DFT results

Task: estimate the LDA (VWN) result for TiPtTe4 [P2/m] (P = 1.5 GPa).
Answer: calculated bandgap energy 0.00 eV

Task: estimate the GGA-PBEsol result for CsSb [P21/c].
Answer: conduction-band effective mass 0.40 m₀